Simulation summary

crystal  symmetry  method  result
Al$_2$Y$_2$Zn  C2/m  r2SCAN  elastic constant (C46) 0.4 GPa
Ta4VRu3  P4/mmm  r2SCAN  colour CIELAB (L*) 81; colour CIELAB (a*) 2; colour CIELAB (b*) 1; colour CIELAB (C*) 2